gas-phase complex formed between AlCl3 and CH3C(O)OH before protolysis releases HCl and leaves Al(CH3C(O)O)Cl2, singlet state
functional: ωB97X-D3(BJ)
entropy relative to the separated reactants at 298 K and 1 bar: -160.8 J/(mol K)
Hirshfeld charge of the first reactant fragment: -0.27 e